Computed values

| Crystal | Symmetry | Case | Theory | Remark | Result |
|---|---|---|---|---|---|
| vacancy-ordered double perovskite Cl6Cs2Sn | - | (001) biaxial strain, ε∥ = +1%, ε⊥ = 0 | DFT-PBEsol | doubtful | directional harmonic mean hole mass ⟨1/mh*⟩⁻¹ 1.751 m₀ |
| CsCl-type PdCa | Pm-3m | - | DFT (LDA) | - | calculated bandgap energy 0.00 eV |